Relaxed structures from a DFT study of Ti in place of Hf at the 180° domain wall on (010) in polar orthorhombic (Pca21) Hf0.5Zr0.5O2

They can include metastable forms and reference structures, such as a clean host or a free molecule. Learned potentials proposed many of the starting structures, and made any amorphous part.

The defect with the wall at one place (Hf35O144TiZr36), relaxed in r2SCAN+rVV10:
216
Lattice="5.0629 5.2509 0 -5.0629 5.2509 0 -0.0001 0.0004 45.5355" pbc="T T T"
O -1.315 1.564 -0.004
O 1.209 3.78 0.011
O -1.305 4.111 0.003
O 3.758 4.111 0.003
O -3.857 6.327 0.013
O 1.206 6.327 0.013
O -1.316 6.815 -0.004
O 1.209 9.031 0.011
Hf 0.01 2.547 1.216
Zr -2.499 5.341 1.233
Zr 2.563 5.341 1.233
Hf 0.01 7.798 1.216
O 1.728 1.93 2.249
O 1.728 7.181 2.249
O -0.793 6.034 2.28
O 4.27 6.034 2.28
O -0.865 3.442 2.807
O -0.865 8.692 2.807
O -3.395 4.52 2.854
O 1.668 4.52 2.854
Zr -2.578 2.77 3.894
Zr 2.485 2.77 3.894
Hf -0.051 5.109 3.904
Hf -0.051 10.359 3.904
O -1.287 1.427 4.909
O -3.832 6.444 4.906
O 1.231 6.444 4.906
O -1.287 6.678 4.909
O 1.231 3.827 5.264
O -1.282 4.041 5.262
O 3.781 4.041 5.262
O 1.231 9.078 5.264
Hf -0.026 2.456 6.259
Zr -2.558 5.399 6.269
Zr 2.504 5.399 6.269
Hf -0.026 7.707 6.259
O 1.792 1.938 7.248
O 1.792 7.189 7.248
O -0.726 5.96 7.274
O 4.337 5.96 7.274
O -0.731 3.333 7.948
O -0.731 8.584 7.948
O -3.27 4.557 7.976
O 1.793 4.557 7.976
Zr -2.556 2.766 8.954
Zr 2.507 2.766 8.954
Hf -0.027 5.066 8.957
Hf -0.027 10.317 8.957
O -1.277 1.38 9.94
O -3.823 6.446 9.938
O 1.24 6.446 9.937
O -1.278 6.631 9.94
O 1.241 3.821 10.329
O -1.274 4.003 10.328
O 3.789 4.004 10.328
O 1.241 9.072 10.329
Hf -0.018 2.428 11.3
Zr -2.551 5.384 11.31
Zr 2.512 5.384 11.31
Hf -0.018 7.679 11.3
O 1.811 1.92 12.286
O -0.706 5.933 12.31
O 4.356 5.934 12.312
O 1.811 7.171 12.285
O -0.704 3.305 12.999
O -3.243 4.541 13.026
O 1.819 4.542 13.026
O -0.705 8.556 12.998
Zr -2.538 2.745 13.997
Zr 2.525 2.746 13.997
Hf -0.01 5.043 14
Hf -0.009 10.293 14.001
O -1.26 1.357 14.987
O -3.808 6.425 14.982
O 1.257 6.425 14.98
O -1.261 6.609 14.98
O 1.256 3.799 15.372
O -1.257 3.981 15.372
O 3.805 3.985 15.372
O 1.257 9.048 15.37
Hf -0.002 2.409 16.343
Hf -0.004 7.658 16.344
Zr -2.534 5.36 16.353
Zr 2.525 5.362 16.354
O 1.819 1.892 17.332
O 1.815 7.144 17.339
O -0.699 5.915 17.356
O 4.349 5.929 17.378
O -0.688 3.285 18.042
O -0.698 8.539 18.033
O -3.232 4.508 18.057
O 1.832 4.514 18.061
Zr -2.502 2.712 19.042
Zr 2.543 2.72 19.037
Hf 0.015 5.031 19.044
Hf 0.016 10.27 19.038
O -3.788 6.388 20.017
O 1.29 6.383 20.042
O -1.233 6.607 20.036
O -1.229 1.357 20.108
O 1.273 3.761 20.401
O -1.236 3.995 20.404
O 3.831 3.99 20.409
O 1.279 8.999 20.387
Hf 0.017 2.42 21.43
Zr -2.542 5.338 21.384
Zr 2.545 5.329 21.414
Hf 0.008 7.659 21.402
O 1.781 1.85 22.374
O 1.739 7.052 22.446
O -0.828 5.975 22.48
O 4.311 5.93 22.605
O -0.773 3.295 23.045
O -3.364 4.456 23.013
O 1.738 4.457 23.022
O -0.73 8.539 23.043
Zr 2.561 2.691 24.05
Hf 0.054 5.085 24.044
Ti 0.124 10.237 23.975
Zr -2.504 2.662 24.111
O -3.987 6.268 25.049
O 3.803 4.284 25.204
O 1.123 6.374 25.224
O 1.225 3.657 25.31
O -1.345 4.249 25.272
O 1.218 8.925 25.295
O -1.454 6.806 25.413
O -1.479 1.609 25.54
Zr -2.744 5.248 26.475
Zr 2.432 5.234 26.482
Hf -0.166 8.032 26.509
Hf -0.199 2.838 26.566
O 3.207 3.449 27.52
O 0.667 4.576 27.547
O 0.628 9.808 27.534
O -1.865 3.488 27.592
O 0.763 1.862 28.035
O -1.807 6.079 28.117
O 0.726 7.159 28.093
O 3.246 6.07 28.164
Hf -0.088 0.205 29.18
Hf -0.093 5.464 29.168
Zr -2.603 7.795 29.161
Zr 2.444 7.792 29.192
O 1.156 3.878 30.174
O -1.354 4.123 30.203
O 3.707 4.113 30.182
O 1.154 9.138 30.184
O 1.158 1.27 30.517
O 1.151 6.514 30.54
O -1.363 6.739 30.539
O -1.355 1.48 30.556
Hf -0.09 2.848 31.54
Zr -2.631 5.159 31.544
Zr 2.433 5.15 31.542
Hf -0.095 8.091 31.542
O -1.909 3.359 32.53
O 3.154 3.355 32.525
O 0.612 9.833 32.55
O 0.62 4.579 32.554
O 0.626 1.948 33.219
O -1.894 5.978 33.25
O 0.62 7.203 33.227
O 3.162 5.975 33.252
Hf -0.08 0.211 34.238
Hf -0.077 5.461 34.24
Zr -2.608 7.76 34.228
Zr 2.454 7.76 34.227
O 1.177 3.885 35.219
O -1.337 4.073 35.219
O 3.726 4.072 35.218
O 1.177 9.137 35.218
O 1.177 1.258 35.602
O -1.34 1.447 35.605
O 1.177 6.508 35.605
O -1.34 6.698 35.605
Hf -0.071 2.824 36.583
Zr -2.606 5.127 36.586
Zr 2.458 5.126 36.587
Hf -0.07 8.075 36.583
O -1.889 3.335 37.571
O 3.175 3.335 37.571
O 0.636 4.555 37.599
O 0.635 9.807 37.599
O 0.628 1.931 38.271
O -1.891 5.953 38.297
O 3.172 5.954 38.297
O 0.627 7.183 38.271
Hf -0.074 0.184 39.281
Hf -0.074 5.435 39.281
Zr -2.604 7.743 39.271
Zr 2.458 7.743 39.271
O 1.184 3.849 40.285
O -1.329 4.064 40.283
O 3.734 4.064 40.283
O 1.184 9.1 40.285
O -1.333 1.448 40.639
O -3.878 6.462 40.636
O 1.184 6.462 40.636
O -1.333 6.699 40.64
Hf -0.049 2.782 41.636
Zr -2.585 5.121 41.646
Zr 2.478 5.121 41.646
Hf -0.049 8.033 41.636
O -1.762 3.375 42.696
O 0.771 4.444 42.743
O -1.762 8.626 42.696
O 0.771 9.695 42.743
O 0.691 1.854 43.264
O -1.831 5.962 43.295
O 3.232 5.962 43.295
O 0.691 7.105 43.264
Zr 2.394 2.551 44.306
Hf -0.115 5.344 44.324
Hf 4.947 5.344 44.324
Zr 2.394 7.802 44.306

The defect with the wall at one place (Hf35O144TiZr36), relaxed in r2SCAN+rVV10:
216
Lattice="5.0629 5.2509 0 -5.0629 5.2509 0 -0.0001 0.0004 45.5355" pbc="T T T"
O -1.297 4.098 0.024
O 3.766 4.098 0.023
O -3.855 6.312 0.021
O 1.208 6.312 0.021
Hf 0.003 2.551 1.212
Zr -2.486 5.343 1.236
Zr 2.577 5.343 1.237
Hf 0.003 7.802 1.212
O 1.732 1.954 2.244
O 1.731 7.204 2.244
O -0.796 6.058 2.285
O 4.267 6.058 2.284
O -0.865 3.465 2.806
O -0.866 8.716 2.806
O -3.4 4.544 2.854
O 1.663 4.544 2.854
Zr -2.583 2.795 3.891
Zr 2.48 2.795 3.89
Hf -0.054 5.133 3.91
Hf -0.054 10.383 3.91
O -1.292 1.458 4.91
O -3.839 6.475 4.908
O 1.224 6.475 4.908
O -1.292 6.709 4.91
O 1.226 3.858 5.264
O -1.289 4.073 5.264
O 3.773 4.073 5.263
O 1.226 9.109 5.264
Hf -0.036 2.493 6.263
Zr -2.566 5.435 6.269
Zr 2.497 5.435 6.269
Hf -0.035 7.744 6.263
O 1.782 1.978 7.25
O -0.739 6.001 7.277
O 4.324 6.001 7.277
O 1.782 7.229 7.25
O -0.743 3.377 7.951
O -3.285 4.602 7.978
O 1.778 4.602 7.978
O -0.743 8.628 7.951
Zr -2.572 2.815 8.955
Zr 2.491 2.815 8.955
Hf -0.042 5.114 8.963
Hf -0.042 10.365 8.963
O -1.294 1.433 9.944
O -3.841 6.499 9.943
O 1.222 6.499 9.942
O -1.294 6.684 9.944
O 1.224 3.874 10.333
O -1.292 4.058 10.332
O 3.771 4.058 10.332
O 1.224 9.125 10.333
Hf -0.039 2.487 11.307
Zr -2.569 5.442 11.314
Zr 2.493 5.442 11.313
Hf -0.039 7.738 11.307
O 1.791 1.982 12.291
O -0.729 5.996 12.316
O 4.333 5.996 12.317
O 1.791 7.233 12.29
O -0.727 3.37 13.005
O -3.269 4.608 13.031
O 1.793 4.608 13.032
O -0.728 8.621 13.005
Zr -2.566 2.815 14.002
Zr 2.497 2.817 14.002
Hf -0.036 5.112 14.009
Hf -0.036 10.362 14.009
O -1.289 1.43 14.992
O -3.837 6.5 14.988
O 1.227 6.501 14.987
O -1.29 6.682 14.986
O 1.228 3.874 15.38
O -1.287 4.055 15.379
O 3.776 4.058 15.38
O 1.229 9.125 15.378
Hf -0.035 2.486 16.352
Zr -2.565 5.44 16.357
Zr 2.495 5.442 16.361
Hf -0.035 7.737 16.352
O 1.791 1.977 17.337
O 1.792 7.232 17.339
O -0.727 5.994 17.357
O 4.325 6.004 17.378
O -0.727 8.621 18.048
O -0.721 3.366 18.052
O -3.266 4.599 18.07
O 1.797 4.604 18.073
Zr 2.501 2.813 19.045
Zr -2.549 2.81 19.05
Hf -0.032 5.117 19.052
Hf -0.024 10.36 19.053
O -3.828 6.489 20.03
O 1.241 6.489 20.03
O -1.279 6.691 20.028
O -1.27 1.438 20.092
O 1.228 3.871 20.418
O -1.284 4.074 20.413
O 3.783 4.07 20.425
O 1.236 9.115 20.41
Hf -0.019 2.502 21.419
Zr -2.571 5.439 21.408
Zr 2.499 5.434 21.41
Hf -0.029 7.746 21.395
O 1.81 2.004 22.35
O -0.765 6.029 22.419
O 1.789 7.223 22.372
O -0.697 0.732 22.534
O -0.786 3.4 23.052
O -3.366 4.628 23.1
O 1.741 4.603 23.074
O -0.705 8.66 23.076
Ti -0.003 10.339 24.028
Zr -2.59 2.816 24.09
Zr 2.515 2.838 24.053
Hf -0.048 5.128 24.083
O 1.129 1.177 25.014
O -1.359 1.516 25.124
O 1.186 6.477 25.076
O -1.338 6.737 25.088
O 3.815 4.181 25.336
O 1.24 3.831 25.419
O -1.298 4.127 25.42
O 1.216 9.096 25.423
Hf -0.083 2.517 26.404
Zr -2.641 5.431 26.417
Zr 2.491 5.431 26.427
Hf -0.072 7.778 26.416
O 1.62 1.91 27.454
O -0.93 6.127 27.54
O 1.605 7.16 27.491
O 4.146 6.136 27.563
O -0.828 3.458 28.025
O -0.861 8.735 27.988
O -3.373 4.572 28.063
O 1.698 4.579 28.062
Zr -2.488 2.716 29.073
Zr 2.559 2.719 29.063
Hf -0.013 5.193 29.089
Hf -0.012 10.438 29.11
O -1.32 1.476 30.316
O 1.203 3.686 30.292
O -1.312 4.183 30.331
O 3.749 4.171 30.325
O -3.871 6.391 30.328
O 1.187 6.387 30.342
O -1.321 6.737 30.298
O 1.203 8.935 30.291
Hf -0.104 2.692 31.526
Zr -2.679 5.148 31.547
Zr 2.385 5.145 31.546
Hf -0.104 7.934 31.522
O -1.83 3.292 32.558
O 0.699 4.43 32.597
O -1.828 8.54 32.557
O 0.697 9.682 32.592
O 0.771 1.772 33.112
O 0.768 7.026 33.118
O -1.757 5.948 33.16
O 3.301 5.946 33.164
Hf -0.044 0.105 34.218
Hf -0.042 5.357 34.221
Zr -2.575 7.695 34.2
Zr 2.487 7.694 34.201
O 1.198 3.778 35.223
O -1.319 4.016 35.222
O 3.745 4.016 35.221
O 1.197 9.029 35.222
O -1.319 1.383 35.573
O -3.868 6.412 35.57
O 1.195 6.412 35.574
O -1.32 6.635 35.572
Hf -0.055 2.741 36.575
Zr -2.589 5.056 36.581
Zr 2.475 5.056 36.582
Hf -0.055 7.992 36.575
O -1.858 3.268 37.572
O 0.664 4.476 37.599
O -1.857 8.519 37.572
O 0.664 9.728 37.598
O 0.663 1.852 38.254
O -1.858 5.892 38.281
O 3.205 5.892 38.281
O 0.663 7.104 38.255
Hf -0.053 0.115 39.272
Hf -0.053 5.366 39.272
Zr -2.586 7.68 39.264
Zr 2.477 7.68 39.264
O 1.202 3.785 40.282
O -1.313 4.007 40.281
O 3.75 4.007 40.281
O 1.202 9.036 40.282
O -1.316 1.39 40.631
O -3.863 6.399 40.629
O 1.2 6.399 40.629
O -1.317 6.641 40.632
Hf -0.035 2.727 41.628
Zr -2.569 5.068 41.647
Zr 2.494 5.067 41.647
Hf -0.036 7.978 41.628
O -1.743 3.323 42.694
O 0.787 4.388 42.745
O -1.743 8.574 42.694
O 0.787 9.639 42.745
O 0.709 1.797 43.253
O -1.819 5.911 43.294
O 3.244 5.911 43.294
O 0.709 7.048 43.253
Zr 2.391 2.519 44.298
Hf -0.097 5.308 44.325
Hf 4.966 5.308 44.325
Zr 2.391 7.77 44.298
O -1.307 1.55 45.519
O 1.212 3.763 45.525
O -1.307 6.801 45.519
O 1.212 9.015 45.525
